DFT results

Q: What does harmonic transition-state theory on rev-vdW-DF2 give for the reaction Rh(CH2CHCHCH2)(Cp)* → Rh(cyclo[CCHCHCHCH])(CH2CHCHCH2)* + H* on Rh(211) (remark: this method missed its lab check on barriers)?
A: The 200 °C forward rate constant, log10(k/s⁻¹) is 8.5, the 300 °C forward rate constant, log10(k/s⁻¹) is 9.2, the 400 °C forward rate constant, log10(k/s⁻¹) is 9.8, the base-10 logarithm of the per-site reverse rate constant in s⁻¹ at 300 °C and unit coverages is 0.0 and the log10 of the reaction probability per incident gas molecule at 300 °C is 0.0.

Task: estimate the RPBE//rev-vdW-DF2 result for CCN on the Al-terminated (110) surface of Al3Ta (remark: the same calculation in rev-vdW-DF2 missed its lab check).
Answer: formation energy E_f with respect to gaseous CH4, NH3 and H2 4.37 eV

Task: estimate the DD-RSH-CAM result for Sr(Si) in beta-trisilicon tetranitride in P63/m, no. 176 (remark: a charge may not be stable).
Answer: ε(-/2-) − Ev 3.05 eV and Ec − ε(-/2-) 3.84 eV

Q: What does r2SCAN-D4//ωB97X-D3(BJ) give for the gas-phase ion-pair formation e⁻ + C3H8 → nPr⁺ (rearranged) + H⁻ + e⁻ (parent molecule: propane) (remark: not checked against measurements)?
A: The thermochemical threshold Eth(0 K) is 10.63 eV.